Computed values

| crystal | symmetry | case | method | remark | N↑ − N↓ summed over all C atoms [electrons] | N↑ − N↓ summed over all H atoms [electrons] | N↑ − N↓ summed over all O atoms [electrons] | N↑ − N↓ summed over all Si atoms [electrons] |
|---|---|---|---|---|---|---|---|---|
| 4H-SiC | P63mc | interstitial H next to interstitial O, 4H polytype, charge 0, spin 1/2, about C1 symmetry | PBEsol on HSE06 geometries | this charge is never the stable one | 0.31 | 0.01 | 0.01 | 0.67 |
| alpha-quartz silicon(IV) oxide | P3₂21, #154 | C_Si-Hᵢ, charge state 0, total spin 1/2, approximate point group C1 | DFT-HSE06 | this charge is never the stable one | 0.67 | 0.01 | 0.30 | 0.02 |